Simulation summary

When a Sn3Se4(110) slab (space group C2/m) (3.8 Å thick film) is calculated with DFT-PBEsol, the electron affinity is 4.56 eV.
When the (101) surface of Rb2TeAt6 (space group I4/m) (20.2 Å film) is calculated with DFT-r2SCAN, the electron affinity is 4.31 eV.
When a Rb5H3Cl2(010) slab (space group C2/m) (6.5 Å thick film) is calculated with r2SCAN+D4 (remark: doubtful: the cells may differ in a second way, such as a distortion that only some of them made, so their differences needn't come from the stated change), the electron affinity is 0.35 eV.
We ran DFT-r2SCAN on a LiScSi2O6 clinopyroxene(001) slab (space group C2/c) (7.5 Å thick film) and found that its electron affinity is 3.38 eV.
When the (11-20) surface of MgCdSe2 (space group R-3m) (3.9 Å film) is calculated with LAK, the electron affinity is 3.95 eV.
When a Cu2CdGeSeTe3(010) slab (space group Cm) (4.3 Å thick film) is calculated with DFT-PBEsol, the electron affinity is 4.24 eV.
We ran DFT-PBEsol on an InRhO3 perovskite(100) slab (8.1 Å thick film) and found that its electron affinity is 4.97 eV.
When an atomically thin sheet of GeTe (space group R-3m) (2-layer stack) is calculated with MS1, the electron affinity is 3.99 eV. Experimentally, GeTe (R3m) has an electron affinity of 4.2 eV (2e+20 carriers per cm³, from Al-Al2O3-GeTe junction, tunnelling).
We ran DFT (LDA) on a sheet of MgBi2Te4 (space group R-3m) (2 layers) and found that its electron affinity is 4.30 eV.
When a CdCo2F6(10-10) slab (space group P-31m) (17.9 Å thick film) is calculated with DFT-r2SCAN (remark: doubtful: the cells may be in different spin or electronic states, so their differences needn't come from the stated change), the electron affinity is 3.79 eV.
When a Cu2HgSiS3Se(010) slab (space group Cm) (15.5 Å thick film) is calculated with DFT-PBEsol, the electron affinity is 4.73 eV.
We ran HSEsol on a perovskite CaTiO3(001) slab (space group Pnma) (10.7 Å thick film) and found that its electron affinity is 3.04 eV.